First-principles data

Within r²SCAN+rVV10, rhombohedral CaSc2HfO6 (space group R-3) is found to have a volume of 14 Å³ per atom.